[hybrid DFT (HSE06)] zinc antimonate (space group C2/m), at 20 GPa: a = 9.550 angstrom, b = 3.686 angstrom, lattice constant c = 6.118 angstrom, density = 6.963 g/cm^3, average nearest-neighbour interatomic distance = 1.877 angstrom, shortest center-to-vertex distance in the Zn coordination polyhedron = 1.874 angstrom; vs expt.: ZnSb2O6 (tetragonal, C4 type, P42/mnm) at ambient pressure: density = 6.75 g/cm³
[SCAN] elpasolite CrKCs2F6: computed band gap = 3.9 eV
[DFT (LDA)] NbRb3O4 (space group I-42m): incompressibility = 40 GPa
[hybrid DFT (HSE06)] Al4ZnAs4S (space group R3m), -2.4% biaxial strain in the (0001) plane: volume per atom = 22 Å³/atom
[PET-OMAD-S (machine-learned potential)] InNa2BS4 (space group I-4) (remark: without LO-TO splitting): highest optical phonon frequency at Γ = 625 cm⁻¹
[PET-OMat-S (machine-learned potential)] SnNa2MgS4 (space group I-4), on the lattice of MgNa2SnSe4 (remark: doubtful: it relaxed to a cell whose proportions differ from the given one's by over 8%): polycrystalline shear modulus in the Voigt-Reuss-Hill approximation = 11.95 GPa, E_VRH = 28.44 GPa, elastic stiffness c11 = 32.49 GPa, elastic stiffness c12 = 5.09 GPa, elastic stiffness c13 = 10.75 GPa, elastic stiffness c33 = 20.41 GPa
[DFT (LDA)] CSi5 (space group P3m1) (remark: doubtful: it includes the strain energy of another functional's geometry): ΔHf = 0.3 eV/atom
[MACE-MPA-0 (machine-learned potential)] In6Rh4Sc3Zr3 (space group Amm2): lowest zone-center optical phonon frequency (negative if imaginary) = 47.05 cm⁻¹
[MS2] Al2Fe3Ti (space group P4/mmm), -1.2% biaxial strain in the (001) plane: average DOS within approximately ±0.2 eV of the Fermi level = 0.422 states/eV per atom, spin polarization ratio near the Fermi energy = -50.43 %, maximum atom-resolved spin moment = 1.170 Bohr magnetons, total energy per atom referenced to zero strain = 3.991 meV per atom, mean biaxial stress (tension positive) = -4.175 GPa
[DFT (r2SCAN)] Ga2Sn4BiAs (space group Aem2): maximum distance from Ga to its first-shell neighbors = 2.683 angstrom
[DFT (r2SCAN)] ZnSn4Te5 (space group R-3m): average DOS within approximately ±0.2 eV of the Fermi level = 0.125 states/eV per atom
[vdW-DF3-opt2] Rb2NaP (space group P63/mmc): lowest zone-center optical phonon frequency (negative if imaginary) = 53.18 cm⁻¹
[DFT (r2SCAN)] AlScLa2O6 (space group C2/m): electron effective mass m* = 0.92 m_0
[DFT-PBEsol] GaCoRuTa (space group F-43m), +1% biaxial strain in the (111) plane: average DOS within approximately ±0.2 eV of the Fermi level = 0.523 states/eV per atom, average Fermi velocity = 2.762 10⁵ m/s, spin polarization ratio near the Fermi energy = 56.29 %, maximum atom-resolved spin moment = 0.801 Bohr magnetons, MAE (positive for easy axis) = 0.008 meV per atom, MAE density (easy axis if positive) = 0.096 MJ/m³
[r2SCAN+D3(BJ)] C8H18N4O6 (space group P21/c), at 2 GPa: maximum distance from H to its first-shell neighbors = 1.091 angstrom, ΔV/V = -9.094 %
[optB86b-vdW] RuHfTa6 (space group I4/mmm): average DOS within approximately ±0.2 eV of the Fermi level = 0.971 states/eV per atom